{"compound": "amorphous In-Ga-Zn oxide (In:Ga:Zn = 2:1:2)", "system": "O atom (bonded to 2 In and 2 Ga; 2.83 Å from the defect) at an O vacancy holding two H (charge 0; as two H on metals; the missing O was bonded to 1 In, 1 Ga and 2 Zn; nearest metals Zn at 2.0 Å, Zn at 2.0 Å, Ga at 2.5 Å, In at 2.8 Å and Zn at 3.1 Å)", "method": "r²SCAN", "remark": "not checked against measurements; a learned potential made the glass; includes a lasting rearrangement of the glass; with the core hole its sign may differ", "initial-state O 1s binding-energy shift (relative to its element's mean in the defect-free film) [eV]": 0.29, "initial-state O 1s binding-energy shift (relative to the same atom without the defect) [eV]": 0.20}
{"compound": "Ga₂O₃ in the amorphous phase", "system": "O atom (bonded to 3 Ga; 1.92 Å from the defect) at an O vacancy (charge +2; the missing O was bonded to 4 Ga; nearest metals Ga at 2.1 Å, Ga at 2.2 Å, Ga at 2.3 Å, Ga at 2.4 Å and Ga at 3.3 Å)", "method": "r²SCAN", "remark": "not checked against measurements; a learned potential made the glass; without the cell's charged background, about 0.2 eV higher per unit of positive charge; with the core hole its sign may differ", "initial-state O 1s binding-energy shift (relative to its element's mean in the defect-free film) [eV]": 0.57, "initial-state O 1s binding-energy shift (relative to the same atom without the defect) [eV]": 0.59}
{"compound": "In₂O₃ in the amorphous phase", "system": "O atom (bonded to 4 In; 3.99 Å from the defect) at an O vacancy holding one H (charge +1; as H on metal; the missing O was bonded to 3 In; nearest metals In at 2.2 Å, In at 2.2 Å, In at 2.3 Å, In at 3.8 Å and In at 3.8 Å)", "method": "r²SCAN", "remark": "not checked against measurements; a learned potential made the glass; without the cell's charged background, about 0.2 eV higher per unit of positive charge; with the core hole its sign may differ", "initial-state O 1s binding-energy shift (relative to its element's mean in the defect-free film) [eV]": 0.75, "initial-state O 1s binding-energy shift (relative to the same atom without the defect) [eV]": 0.05}
{"compound": "amorphous oxide with a metal composition of In:Ga:Zn = 2:1:1", "system": "O atom (bonded to 2 In, 1 Ga and 1 Zn; 2.89 Å from the defect) at an O vacancy holding one H (charge -1; as H on metal; the missing O was bonded to 1 In and 2 Ga; nearest metals Ga at 1.8 Å, In at 2.1 Å, Ga at 2.7 Å, In at 3.2 Å and Zn at 3.3 Å)", "method": "r²SCAN", "remark": "not checked against measurements; a learned potential made the glass; it may ionize in a larger cell; metals trap two of the electrons, and in HSE06 such forms are almost never as stable as charge +1; includes a lasting rearrangement of the glass; without the cell's charged background, about 0.2 eV higher per unit of positive charge; with the core hole its sign may differ", "initial-state O 1s binding-energy shift (relative to its element's mean in the defect-free film) [eV]": 0.54, "initial-state O 1s binding-energy shift (relative to the same atom without the defect) [eV]": 0.17}
{"compound": "amorphous In-Ga oxide (In:Ga = 3:1)", "system": "O atom (bonded to 2 In and 1 Ga; 2.89 Å from the defect) at interstitial H (charge -1; as a hydroxyl; nearest metals In at 2.4 Å, In at 2.5 Å, In at 2.6 Å, Ga at 2.9 Å and In at 2.9 Å)", "method": "r²SCAN", "remark": "not checked against measurements; a learned potential made the glass; it may ionize in a larger cell; metals trap two of the electrons, and in HSE06 such forms are almost never as stable as charge +1; without the cell's charged background, about 0.2 eV higher per unit of positive charge; with the core hole its sign may differ", "initial-state O 1s binding-energy shift (relative to its element's mean in the defect-free film) [eV]": 0.09, "initial-state O 1s binding-energy shift (relative to the same atom without the defect) [eV]": -0.16}
{"compound": "a-InGaZnO₄ (cooling rate 3 K/ps)", "system": "O atom (neighbours Ga at 1.82 Å (which has 4 O), Zn at 1.92 Å (4 O), Zn at 1.99 Å (4 O); 2.47 Å from the defect) at interstitial H (charge -1; as H on metal; nearest metals Zn at 1.7 Å, In at 2.0 Å, Ga at 2.4 Å, Zn at 3.0 Å and Ga at 3.1 Å)", "method": "r²SCAN", "remark": "not checked against measurements; a learned potential made the glass; usually not the lowest form at this charge; without the cell's charged background, about 0.2 eV higher per unit of positive charge; with the core hole its sign may differ", "initial-state O 1s binding-energy shift (relative to its element's mean in the defect-free film) [eV]": -0.49, "initial-state O 1s binding-energy shift (relative to the same atom without the defect) [eV]": -0.84}
{"compound": "amorphous indium-gallium oxide (1:1 In:Ga)", "system": "O atom (of a hydroxyl; neighbours Ga at 1.85 Å (which has 4 O), In at 2.14 Å (3 O); H at 0.992 Å; 0.99 Å from the defect) at interstitial H (charge -1; as a hydroxyl; nearest metals Ga at 2.3 Å, In at 2.5 Å, In at 2.8 Å, In at 3.1 Å and In at 3.4 Å)", "method": "r²SCAN", "remark": "not checked against measurements; a learned potential made the glass; metals trap two of the electrons, and in HSE06 such forms are almost never as stable as charge +1; includes a lasting rearrangement of the glass; without the cell's charged background, about 0.2 eV higher per unit of positive charge; with the core hole its sign may differ", "initial-state O 1s binding-energy shift (relative to its element's mean in the defect-free film) [eV]": 0.16, "initial-state O 1s binding-energy shift (relative to the same atom without the defect) [eV]": 0.62}
{"compound": "amorphous In-Ga-Zn oxide (In:Ga:Zn = 10:1:1)", "system": "O atom (bonded to 3 In; 2.77 Å from the defect) at an O vacancy holding one H (charge -1; as H on metal; the missing O was bonded to 3 In; nearest metals In at 2.1 Å, In at 2.2 Å, In at 2.4 Å, Ga at 2.9 Å and In at 3.5 Å)", "method": "r²SCAN", "remark": "not checked against measurements; a learned potential made the glass; it may ionize in a larger cell; metals trap two of the electrons, and in HSE06 such forms are almost never as stable as charge +1; includes a lasting rearrangement of the glass; without the cell's charged background, about 0.2 eV higher per unit of positive charge; with the core hole its sign may differ", "initial-state O 1s binding-energy shift (relative to its element's mean in the defect-free film) [eV]": -0.38, "initial-state O 1s binding-energy shift (relative to the same atom without the defect) [eV]": -0.08}
{"compound": "amorphous oxide with a metal composition of In:Ga:Zn = 5:1:6", "system": "O atom (bonded to 1 In and 3 Zn; 3.43 Å from the defect) at interstitial H (charge +1; as a hydroxyl; nearest metals Zn at 2.4 Å, Zn at 2.5 Å, In at 2.5 Å, Zn at 2.5 Å and Ga at 2.6 Å)", "method": "r²SCAN", "remark": "not checked against measurements; a learned potential made the glass; without the cell's charged background, about 0.2 eV higher per unit of positive charge; with the core hole its sign may differ", "initial-state O 1s binding-energy shift (relative to its element's mean in the defect-free film) [eV]": 0.49, "initial-state O 1s binding-energy shift (relative to the same atom without the defect) [eV]": 0.23}
{"compound": "amorphous In-Zn oxide (In:Zn = 1:1)", "system": "O atom (bonded to 2 In and 2 Zn; to 1 In and 3 Zn without the defect; 3.62 Å from the defect) at interstitial H (charge +1; as a hydroxyl; nearest metals In at 2.3 Å, Zn at 2.5 Å, In at 2.6 Å, In at 2.6 Å and In at 2.9 Å)", "method": "r²SCAN", "remark": "not checked against measurements; a learned potential made the glass; without the cell's charged background, about 0.2 eV higher per unit of positive charge; with the core hole its sign may differ", "initial-state O 1s binding-energy shift (relative to its element's mean in the defect-free film) [eV]": -0.03, "initial-state O 1s binding-energy shift (relative to the same atom without the defect) [eV]": 0.02}
{"compound": "amorphous oxide with a metal composition of In:Ga:Zn = 4:2:3", "system": "O atom (neighbours Ga at 1.89 Å (which has 5 O), Zn at 2.08 Å (5 O), In at 2.10 Å (6 O), In at 2.26 Å (6 O)), quenched sample no. 4, free of defects", "method": "r²SCAN", "remark": "not checked against measurements; a learned potential made the glass", "initial-state O 1s binding-energy shift (relative to its element's mean in the defect-free film) [eV]": -0.42}
{"compound": "amorphous oxide with a metal composition of In:Ga:Zn = 3:1:2", "system": "O atom (bonded to 4 In; 3.14 Å from the defect) at an O vacancy (charge 0; the missing O was bonded to 2 In, 1 Ga and 1 Zn; nearest metals In at 1.5 Å, In at 1.7 Å, Ga at 2.3 Å, Zn at 2.9 Å and Ga at 3.4 Å)", "method": "r²SCAN", "remark": "not checked against measurements; a learned potential made the glass; includes a lasting rearrangement of the glass; with the core hole its sign may differ", "initial-state O 1s binding-energy shift (relative to its element's mean in the defect-free film) [eV]": -0.01, "initial-state O 1s binding-energy shift (relative to the same atom without the defect) [eV]": -0.11}
{"compound": "amorphous indium-zinc oxide (1:3 In:Zn)", "system": "O atom (bonded to 4 Zn; 3.18 Å from the defect) at an O vacancy holding one H (charge +1; as H on metal; the missing O was bonded to 1 In and 3 Zn; nearest metals Zn at 1.9 Å, Zn at 1.9 Å, Zn at 2.5 Å, In at 2.7 Å and In at 3.3 Å)", "method": "r²SCAN", "remark": "not checked against measurements; a learned potential made the glass; the structure isn't a minimum in HSE06; without the cell's charged background, about 0.2 eV higher per unit of positive charge; with the core hole its sign may differ", "initial-state O 1s binding-energy shift (relative to its element's mean in the defect-free film) [eV]": -0.26, "initial-state O 1s binding-energy shift (relative to the same atom without the defect) [eV]": -0.09}
{"compound": "amorphous oxide with a metal composition of In:Ga:Zn = 1:4:1", "system": "O atom (bonded to 2 In and 1 Ga; 3.43 Å from the defect) at interstitial H (charge +1; as a hydroxyl; nearest metals Ga at 2.4 Å, Ga at 2.5 Å, Ga at 2.6 Å, Ga at 2.6 Å and In at 2.7 Å)", "method": "r²SCAN", "remark": "not checked against measurements; a learned potential made the glass; without the cell's charged background, about 0.2 eV higher per unit of positive charge; with the core hole its sign may differ", "initial-state O 1s binding-energy shift (relative to its element's mean in the defect-free film) [eV]": -0.47, "initial-state O 1s binding-energy shift (relative to the same atom without the defect) [eV]": 0.06}
{"compound": "amorphous oxide with a metal composition of In:Ga:Zn = 1:3:6", "system": "O atom (bonded to 1 Ga and 3 Zn; 3.60 Å from the defect) at interstitial H (charge +1; as a hydroxyl; nearest metals Zn at 2.4 Å, Zn at 2.5 Å, Zn at 2.7 Å, Ga at 2.9 Å and In at 2.9 Å)", "method": "r²SCAN", "remark": "not checked against measurements; a learned potential made the glass; without the cell's charged background, about 0.2 eV higher per unit of positive charge; with the core hole its sign may differ", "initial-state O 1s binding-energy shift (relative to its element's mean in the defect-free film) [eV]": 0.35, "initial-state O 1s binding-energy shift (relative to the same atom without the defect) [eV]": 0.20}
{"compound": "amorphous indium-zinc oxide (1:5 In:Zn)", "system": "O atom (bonded to 3 Zn; 2.86 Å from the defect) at an O vacancy holding one H (charge +1; as H on metal; the missing O was bonded to 4 Zn; nearest metals Zn at 2.0 Å, Zn at 2.1 Å, Zn at 2.2 Å, Zn at 2.6 Å and Zn at 3.6 Å)", "method": "r²SCAN", "remark": "not checked against measurements; a learned potential made the glass; includes a lasting rearrangement of the glass; without the cell's charged background, about 0.2 eV higher per unit of positive charge; with the core hole its sign may differ", "initial-state O 1s binding-energy shift (relative to its element's mean in the defect-free film) [eV]": -0.45, "initial-state O 1s binding-energy shift (relative to the same atom without the defect) [eV]": 0.29}
{"compound": "amorphous oxide with a metal composition of In:Ga:Zn = 4:1:1", "system": "O atom (bonded to 3 In and 1 Zn; 3.87 Å from the defect) at an O vacancy holding one H (charge +1; as H on metal; the missing O was bonded to 1 In and 2 Ga; nearest metals Ga at 1.8 Å, In at 2.3 Å, Ga at 2.7 Å, In at 3.6 Å and In at 3.6 Å)", "method": "r²SCAN", "remark": "not checked against measurements; a learned potential made the glass; without the cell's charged background, about 0.2 eV higher per unit of positive charge; with the core hole its sign may differ", "initial-state O 1s binding-energy shift (relative to its element's mean in the defect-free film) [eV]": 0.64, "initial-state O 1s binding-energy shift (relative to the same atom without the defect) [eV]": -0.03}
{"compound": "amorphous oxide with a metal composition of In:Ga:Zn = 1:1:2", "system": "O atom (bonded to 4 Zn; 3.48 Å from the defect) at interstitial H (charge +1; as a hydroxyl; nearest metals Ga at 2.5 Å, Zn at 2.6 Å, Zn at 2.6 Å, Ga at 2.7 Å and In at 2.7 Å)", "method": "r²SCAN", "remark": "not checked against measurements; a learned potential made the glass; without the cell's charged background, about 0.2 eV higher per unit of positive charge; with the core hole its sign may differ", "initial-state O 1s binding-energy shift (relative to its element's mean in the defect-free film) [eV]": -0.12, "initial-state O 1s binding-energy shift (relative to the same atom without the defect) [eV]": 0.06}
{"compound": "amorphous oxide with a metal composition of In:Ga:Zn = 2:2:1", "system": "O atom (neighbours Ga at 1.90 Å (which has 3 O), In at 2.14 Å (5 O), In at 2.14 Å (5 O); 2.89 Å from the defect) at interstitial H (charge -1; as H on metal; nearest metals Ga at 1.6 Å, In at 2.5 Å, Zn at 3.3 Å, Zn at 3.3 Å and In at 3.3 Å)", "method": "r²SCAN", "remark": "not checked against measurements; a learned potential made the glass; usually not the lowest form at this charge; without the cell's charged background, about 0.2 eV higher per unit of positive charge; with the core hole its sign may differ", "initial-state O 1s binding-energy shift (relative to its element's mean in the defect-free film) [eV]": -0.24, "initial-state O 1s binding-energy shift (relative to the same atom without the defect) [eV]": -0.46}
{"compound": "amorphous indium-zinc oxide (2:1 In:Zn)", "system": "O atom (bonded to 3 In; 3.40 Å from the defect) at interstitial H (charge +1; as a hydroxyl; nearest metals Zn at 2.3 Å, In at 2.6 Å, In at 2.7 Å, In at 2.8 Å and In at 2.8 Å)", "method": "r²SCAN", "remark": "not checked against measurements; a learned potential made the glass; without the cell's charged background, about 0.2 eV higher per unit of positive charge; with the core hole its sign may differ", "initial-state O 1s binding-energy shift (relative to its element's mean in the defect-free film) [eV]": -0.44, "initial-state O 1s binding-energy shift (relative to the same atom without the defect) [eV]": -0.01}
{"compound": "amorphous oxide with a metal composition of In:Ga:Zn = 5:1:3", "system": "O atom (bonded to 1 In, 1 Ga and 2 Zn; 2.86 Å from the defect) at an O vacancy (charge +2; the missing O was bonded to 2 In, 1 Ga and 1 Zn; nearest metals In at 2.3 Å, In at 2.3 Å, Zn at 2.5 Å, Ga at 2.9 Å and In at 3.3 Å)", "method": "r²SCAN", "remark": "not checked against measurements; a learned potential made the glass; the structure isn't a minimum in HSE06; includes a lasting rearrangement of the glass; without the cell's charged background, about 0.2 eV higher per unit of positive charge; with the core hole its sign may differ", "initial-state O 1s binding-energy shift (relative to its element's mean in the defect-free film) [eV]": 0.64, "initial-state O 1s binding-energy shift (relative to the same atom without the defect) [eV]": 0.20}
{"compound": "amorphous oxide with a metal composition of In:Ga:Zn = 3:2:1", "system": "O atom (neighbours In at 2.06 Å (which has 6 O), In at 2.12 Å (5 O), In at 2.13 Å (6 O), In at 2.18 Å (6 O)), quenched sample no. 1, free of defects", "method": "r²SCAN", "remark": "not checked against measurements; a learned potential made the glass", "initial-state O 1s binding-energy shift (relative to its element's mean in the defect-free film) [eV]": -0.46}
{"compound": "amorphous indium-zinc oxide (1:2 In:Zn)", "system": "O atom (bonded to 1 In and 3 Zn; 3.09 Å from the defect) at an O vacancy holding one H (charge -1; as H on metal; the missing O was bonded to 2 In and 2 Zn; nearest metals Zn at 1.9 Å, Zn at 2.0 Å, In at 2.2 Å, In at 2.4 Å and Zn at 3.3 Å)", "method": "r²SCAN", "remark": "not checked against measurements; a learned potential made the glass; it may ionize in a larger cell; metals trap two of the electrons, and in HSE06 such forms are almost never as stable as charge +1; without the cell's charged background, about 0.2 eV higher per unit of positive charge; with the core hole its sign may differ", "initial-state O 1s binding-energy shift (relative to its element's mean in the defect-free film) [eV]": 0.61, "initial-state O 1s binding-energy shift (relative to the same atom without the defect) [eV]": 0.07}
{"compound": "amorphous In-Ga-Zn oxide (In:Ga:Zn = 2:1:3)", "system": "O atom (bonded to 3 In and 1 Zn; 3.61 Å from the defect) at interstitial H (charge +1; as a hydroxyl; nearest metals Zn at 2.5 Å, In at 2.7 Å, In at 2.7 Å, In at 2.7 Å and Zn at 2.9 Å)", "method": "r²SCAN", "remark": "not checked against measurements; a learned potential made the glass; includes a lasting rearrangement of the glass; without the cell's charged background, about 0.2 eV higher per unit of positive charge; with the core hole its sign may differ", "initial-state O 1s binding-energy shift (relative to its element's mean in the defect-free film) [eV]": 0.30, "initial-state O 1s binding-energy shift (relative to the same atom without the defect) [eV]": 0.11}